DFT results

DFT-r2SCAN gives Ar bound to the Ru vacancy in ruthenia (space group P42/mnm) (Ar in 6-fold O coordination) (remark: run without spin, though r2SCAN would give the crystal moments) a lowest of the three local vibrational mode energies of Ar (host atoms fixed) of 24 meV, an Ar vibrational energy ħω (middle of three modes, frozen host lattice) of 37 meV and a highest Ar vibrational frequency ħω in the rigid-lattice approximation of 42 meV.